First-principles data

HSE06 hybrid DFT predicts that a neutral Ti-on-In antisite in Ti3InO (Cmcm) (30-atom cell) has a D(E) averaged from about 0.4 eV below to about 0.4 eV above E_F of 0.459 states/eV per atom.
DFT-LDA predicts that the (11-20) surface plane of trigonal Al4P3As (P3m1) (3.9 Å thick film) (remark: doubtful: it includes the strain energy of another functional's geometry) has a γ_surf of 0.82 J m⁻².
PET-OMAD-S (machine-learned potential) gives monoclinic Mo3WTa (Cm) a compression modulus of 251 GPa.
r2SCAN meta-GGA predicts that monoclinic Zn2CdO3 (Cc) has a theoretical band gap of 0.57 eV.